Computed values

We ran DFT (r2SCAN) on a Hf atom occupying a Ga lattice site neighboring interstitial O in β-Ga2O3 and found that its binding energy (energy released on pairing) for Hf_Ga^{+1} + O_i^{+1} ⇌ (Hf_Ga-O_i)^{+2} is -0.13 eV, its binding energy (energy released on pairing) for Hf_Ga^{+1} + O_i^{0} ⇌ (Hf_Ga-O_i)^{+1} is 0.49 eV and its binding energy (energy released on pairing) for Hf_Ga^{+1} + O_i^{-2} ⇌ (Hf_Ga-O_i)^{-1} is 2.10 eV.

We ran hybrid DFT (HSE06) on a N atom occupying a Se lattice site neighboring a Se monovacancy in 2H-WSe2 (space group P63/mmc) and found that its binding energy (energy released on pairing) for N_Se^{0} + V_Se^{0} + h⁺ ⇌ (N_Se-V_Se)^{+1} is 1.23 eV, its binding energy (energy released on pairing) for N_Se^{0} + V_Se^{0} ⇌ (N_Se-V_Se)^{0} is 0.72 eV and its binding energy (energy released on pairing) for N_Se^{-1} + V_Se^{0} ⇌ (N_Se-V_Se)^{-1} is 0.07 eV.

When a W atom occupying a Hf lattice site neighboring an Y atom occupying a Hf lattice site in monoclinic HfO2 is calculated with hybrid DFT (HSE06), the binding energy (energy released on pairing) for W_Hf^{+2} + Y_Hf^{-1} ⇌ (W_Hf-Y_Hf)^{+1} is 0.61 eV, the binding energy (energy released on pairing) for W_Hf^{+1} + Y_Hf^{-1} ⇌ (W_Hf-Y_Hf)^{0} is 0.35 eV, the binding energy (energy released on pairing) for W_Hf^{0} + Y_Hf^{-1} ⇌ (W_Hf-Y_Hf)^{-1} is 0.10 eV and the binding energy (energy released on pairing) for W_Hf^{-1} + Y_Hf^{-1} ⇌ (W_Hf-Y_Hf)^{-2} is -0.15 eV.

We ran hybrid DFT (HSE06) on a Si atom occupying a Zr lattice site neighboring a H interstitial defect in monoclinic ZrO2 (space group P21/c) and found that its binding energy (energy released on pairing) for Fermi level at the host's own trapped hole's level is 0.17 eV, its binding energy (energy released on pairing) for Fermi energy at mid-gap is 0.76 eV and its binding energy (energy released on pairing) for neutral pair from neutral constituents is 1.07 eV.